Computed values

formula; symmetry; system; method; remark; result
B2 GdAl(110) surface; -; film thickness 5.1 Å; r2SCAN+SOC; -; total magnetic moment per atom 3.91 Bohr magnetons per atom
Si7C2Ge5; C2; neutral C-on-Ge antisite (site 3 of 3), 56-atom cell; HSE06 hybrid DFT; -; "avg. 1NN radial relaxation around the defect (+ outward, − inward) -0.353 angstrom; largest displacement magnitude among host-lattice atoms 0.356 angstrom"
Na2Ta2SeS3(11-20) surface; P3m1; film thickness 6.8 Å; DFT (PBEsol); -; "average nearest-neighbour interatomic distance 2.499 angstrom; extent of the slab's atomic coordinates along the surface normal 5.776 angstrom; shortest interatomic contact 2.357 angstrom"
Sr8ZnBi5; I-4; neutral Bi_i, 28-atom supercell; r2SCAN+SOC; doubtful: a label or description may not fit the structure that was computed; DOS within ~0.4 eV of E_F 0.246 states/eV per atom
HfTaTi2Se8; Cm; neutral V_Se (site 4 of 8), 36-atom supercell; HSE06+D3(BJ); -; DOS within ~0.4 eV of E_F 0.257 states/eV per atom
CuAgB2C8N8; F-43m; -; DFT (PBEsol); -; average electron effective mass 4.80 m_0
IrP2; P2_1/c; -; DFT (PBEsol); -; enthalpy of formation -0.80 eV atom⁻¹
Hf2ZrAlN; Cmc2_1; -; DFT (PBEsol); -; enthalpy of formation -1.04 eV atom⁻¹
Rh3Co7; P-6m2; Ru_Co (site 2 of 4), Ru doping level: 14.3%; DFT (PBEsol); -; "DOS within ~0.4 eV of E_F 1.223 states/eV per atom; degree of spin polarisation around E_F -5.68 %; net spin magnetization integrated over the cell 10.61 μ_B; largest on-site spin moment 1.811 μ_B"
Ta2RuCoSi2(11-20) surface; R-3m; film thickness 7.8 Å; BEEF-vdW; -; DOS within ~0.2 eV of E_F 0.786 states/eV per atom
luzonite Cu3AsS4; -; Bi_S, sublattice concentration 1/16; r2SCAN meta-GGA; -; DOS within ~0.4 eV of E_F 0.278 states/eV per atom
Ba2MgH6; Fm-3m; Sb_Mg, sublattice concentration 1/8; r2SCAN meta-GGA; -; "lattice parameter along the a axis 8.177 angstrom; ⟨d⟩ from the doped site to its 6 NNs 2.133 angstrom; relative change in volume per atom 3.223 %"
GeSi3C; R3m; Ga_Si (site 3 of 6), sublattice concentration 1/18; r2SCAN meta-GGA; -; DOS within ~0.4 eV of E_F 0.095 states/eV per atom
Ba2Pd4AuGe3; P-4m2; -; HSE06 hybrid DFT; -; DOS within ~0.4 eV of E_F 0.412 states/eV per atom
MgZr2Pt(110) surface; P4mm; film thickness 11.7 Å; mBEEF; -; DOS within ~0.2 eV of E_F 0.709 states/eV per atom
CuSiO3; Pmma; Mo_Cu, sublattice concentration 1/6; r2SCAN+rVV10; not the ground state; "lattice parameter along the a axis 8.771 angstrom; b 2.836 angstrom; length of lattice vector c 4.659 angstrom; ⟨d⟩ from the doped site to its 4 NNs 2.001 angstrom; relative change in volume per atom 3.453 %"